DFT (r2SCAN) predicts that a perfect crystal of fcc Cu (pulled normal to (117) at 0 K with the lateral lattice held and no shear, in its smallest cell, which allows no slip, tension positive) has a normal stress σ at a strain of 33.75% of 25.3 GPa, a normal stress σ at a strain of 34.5% of 25.3 GPa, a normal stress σ at a strain of 36% of 25.2 GPa, a normal stress σ at a strain of 39% of 25.0 GPa and a normal stress σ at a strain of 42% of 24.6 GPa.